Q: What does r2SCAN give for Bi7Al8W(BO3)16 in C2, monoclinic?
A: The K0 is 31 GPa.

Task: estimate the r2SCAN result for Na2Pb(C2O4)2 in C2/c.
Answer: K0 33 GPa

Q: What does r2SCAN give for LaCrAsO in P4/nmm?
A: The K0 is 78 GPa.

Task: estimate the r2SCAN+rVV10 result for Zr2O in P312, trigonal.
Answer: K0 167 GPa

Q: What does r2SCAN give for MgZn2-type ZrOs2?
A: The K0 is 280 GPa.

Q: What does r2SCAN give for NbNi4Rh in Cm?
A: The K0 is 224 GPa.

Q: What does r2SCAN+rVV10 give for Ca2Nb2O7 in Fd-3m?
A: The K0 is 157 GPa.

Q: What does r2SCAN give for Zr3Zn3O in Fd-3m, cubic?
A: The K0 is 134 GPa.

Q: What does r2SCAN give for Hf24GaGe15 in Imm2, orthorhombic?
A: The K0 is 141 GPa.

Task: estimate the r2SCAN result for La3Nb2N6 in I4/mmm, tetragonal.
Answer: K0 165 GPa

Task: estimate the r2SCAN+rVV10 result for Ba3Bi4 in Fdd2, orthorhombic.
Answer: K0 28 GPa

Task: estimate the r2SCAN+rVV10 result for Bi3SbS6 in P21/m.
Answer: K0 36 GPa